First-principles data

CHGNet 0.3.0 (machine-learned potential) gives HfWO5 in I4mm, tetragonal (remark: without LO-TO splitting) an ω_max(Γ) of 1001 cm⁻¹.